Computed values

Formula, Space group, Functional, Remark, Result
MgAgF4, I4/mcm, DFT-HSE06, -, volume 11.8 Å³/atom
orthorhombic Ba2MgO3, No. 71, MACE-MPA-0+D3(BJ) (machine-learned potential), -, lowest optical phonon at the zone centre (negative if imaginary) -219.9 cm⁻¹
monoclinic K2HfF4BrCl, No. 8, r2SCAN+SOC, -, mean electron effective mass 3.69 m_e
rhombohedral Sc2InAl2N5, No. 160, DFT (LDA), doubtful: it includes the strain energy of another functional's geometry, formation energy -1.51 eV/atom